DFT results

[EAM (force field)] 4H-Ag (P63/mmc), started as P63/mmc: modulus of rigidity (Hill average) = 36.59 GPa, Hill-averaged Young's modulus = 98.21 GPa, E − E_fcc = 0.17 meV per atom, νH = 0.342, polycrystalline longitudinal sound velocity = 3.816 km/s, vt (polycrystal) = 1.869 km/s [experiment: Ag (Fm-3m): shear modulus 30 GPa (polycrystal, annealed, commercial purity), Young's modulus 83 GPa (polycrystal, annealed, commercial purity), longitudinal speed of sound 3.63 km/s (ultrasonic), transverse speed of sound 1610 m/s (298 K); Ag (fcc, Fm-3m): Poisson's ratio 0.38]
[r²SCAN] Na2ReCl6 (Fm-3m): hole effective mass (harmonic mean over directions) = 1.559 mₑ, highest spin moment of any atom = 2.469 μB
[PBEsol] Co5Al2Cu (P3m1, #156): D_calc = 7.518 g/cm³, mean nearest-neighbour distance = 2.437 angstrom, a = 2.584 angstrom, c lattice constant = 15.74 angstrom, avg. NN distance at the Al site (12 neighbors) = 2.533 angstrom
[PBEsol] MgInAlO4 (R3m, #160), -1.2% strain applied along the [0001] axis: CBM effective mass = 0.30 mₑ
[PET-OMat-S (machine-learned potential)] orthorhombic Ni2Si, +3% strain applied along the [100] axis: elastic strain energy = 3.159 meV per atom, σ (uniaxial, tension positive) = 2.854 GPa
[PBEsol] LuYO3 (P3m1): CBM effective mass = 0.80 mₑ
[PBEsol] LiInSe2 (P-4m2): volume = 26 Å³ per atom
[MACE-MPA-0 (machine-learned potential)] Ga4Al2Sb2PN3 (Pm): volume = 19 Å³ per atom